{"compound": "O-deficient site (V_O) with 2 H added, close to the a-HfO2/a-In2O3 interface", "system": "at a depth of 2.0 Å in amorphous HfO2 from interface 1", "method": "hybrid DFT (HSE06)", "remark": "one site in one model; a lower structure may be missing; the passivant doesn't stay bonded at the defect; binding against interstitial H probably comes from the glass's unlike sites, not an attraction; not checked against measurements", "binding energy, positive = bound, referenced to 2 separate H interstitial atoms 5.4 Å into the amorphous HfO2, at EF = E_mid(a-In2O3) [eV]": 0.87}